DFT results

When Zn2CrAl3O8 (R-3m) is calculated with M06-SX, the magnetic moment per atom is 0.21 μB/atom.
We ran r2SCAN+SOC on ZrAg3 (Pm-3m) and found that its electronic DOS in a window of about ±0.2 eV centered on the Fermi energy is 1.342 states/eV per atom.